Calculated properties

Calculations on Nb substituting for W in WMoTe4 in P-6m2 (1 in 4) with rev-vdW-DF2 yield an a of 3.552 Å, a length of lattice vector c of 14.00 Å, a ⟨dNN⟩ (dopant site, 6-fold coordination) of 2.786 Å and a volumetric strain based on volume per atom of 0.372 %.
With RPBE+D3, we obtain for a 2D slab of Al2SSe in P-3m1, #164 (3-layer) (remark: doubtful) an E_vac − E_VBM of 5.31 eV.